First-principles data

Task: estimate the Boltzmann equation in PET-OMat, on a structure that the potential relaxed and DFT didn't result for Mg3FeO4 [Pm-3m] (temperature: 300, grain: 20).
Answer: Tr(κL)/3 at 300 K (BTE, ML interatomic potential) 17.83 W m⁻¹ K⁻¹, highest principal lattice thermal conductivity at 300 K from the Peierls–Boltzmann equation with a machine-learned force field 17.83 W m⁻¹ K⁻¹, lattice thermal conductivity along the least conductive direction at 300 K (BTE, machine-learned potential) 17.83 W m⁻¹ K⁻¹, lattice thermal conductivity anisotropy ratio κ_max/κ_min at 300 K (BTE, machine-learned potential) 1.00, average lattice thermal conductivity without isotope scattering at 300 K from the Boltzmann transport equation with a machine-learned interatomic potential 18.30 W m⁻¹ K⁻¹ and average phonon linewidth-to-frequency ratio at 300 K from the Boltzmann transport equation with a machine-learned interatomic potential 1.95 %